non-crystalline In–Ga–Zn oxide with [In]:[Ga]:[Zn] = 5:1:3, In atom (bonded to 5 O and 1 H; to 5 O without the defect; 1.94 Å from the defect) at interstitial H (charge -1; as H on metal; nearest metals Zn at 1.7 Å, In at 1.9 Å, In at 2.7 Å, In at 3.3 Å and Ga at 3.3 Å) by LAK on r²SCAN geometries (remark: such values missed their lab check, which had only other elements; a learned potential made the glass; usually not the lowest form at this charge) → ¹¹⁵In C_Q 212 MHz
non-crystalline In–Ga–Zn oxide with [In]:[Ga]:[Zn] = 3:2:1, In atom (bonded to 5 O; to 6 O without the defect; 2.78 Å from the defect) at an O vacancy with one H 6.8 Å away (charge +1; as H on metal; the missing O was bonded to 2 In, 1 Ga and 1 Zn; the metals nearest to the vacant site are Zn at 1.9 Å, In at 1.9 Å, Ga at 2.3 Å, In at 2.5 Å and In at 3.4 Å) by HSE06 on r²SCAN geometries (remark: such values missed their lab check, which had only other elements; a learned potential made the glass; includes a lasting rearrangement of the glass) → ¹¹⁵In C_Q 277 MHz
non-crystalline In–Ga–Zn oxide with [In]:[Ga]:[Zn] = 3:1:1, In atom (bonded to 6 O; 2.66 Å from the defect) at interstitial H (charge +1; as a hydroxyl; nearest metals In at 2.5 Å, Ga at 2.6 Å, In at 2.7 Å, In at 2.7 Å and In at 2.7 Å) by LAK on r²SCAN geometries (remark: such values missed their lab check, which had only other elements; a learned potential made the glass) → ¹¹⁵In C_Q 153 MHz
In-Zn-O in the amorphous phase (In:Zn at. ratio 2:1), In atom (bonded to 6 O at 2.10 to 2.26 Å), defect-free, quenched sample 5 by LAK on r²SCAN geometries (remark: such values missed their lab check, which had only other elements; a learned potential made the glass) → ¹¹⁵In C_Q -173 MHz